compound, system, theory, remark, ΔGRC relative to isolated reactants (T = 25 °C) [kJ/mol], "TS1 Gibbs energy minus the sum of the isolated reactant Gibbs energies (Si-F formation, Si-Si scission, T = 25 °C) [kJ/mol]", Gibbs energy with respect to the infinitely separated reactants of the intermediate with the bond cleaved and a new group attached to the centre at 25 °C [kJ/mol], "relative free energy of the second transition structure (H transfer) at 25 °C, with the sum of the isolated reactants set to zero [kJ/mol]", "relative free energy of the product complex (PC) at 25 °C, with the sum of the isolated reactants set to zero [kJ/mol]"
aqueous cleavage of the Si-Si bond of Si(BH3⁻)(SiH3)(OH)-SiH3 (a cluster model of silicon with boron) by F⁻, "extra explicit H2O: 3, etchant: 1 mol/L, pathway: direct, no adduct", PBE0-D3(BJ)/SMD//B3LYP-D4, this method missed its lab check; continuum solvation is poor at so high a charge, 23.0, 91.5, 60.0, 65.2, -18.4